First-principles data

Crystal & System & Method & Remark & Nearest-neighbour distance from the molecule's Ru to surface W [Å] \\
\hline
bare (110) face of tungsten & bis(acetylacetonato)dicarbonylruthenium adsorbed, 1.48 nm² cell & r2SCAN+rVV10 & crowded by its periodic images; the adsorbed molecule has a nearly broken bond & 2.51 \\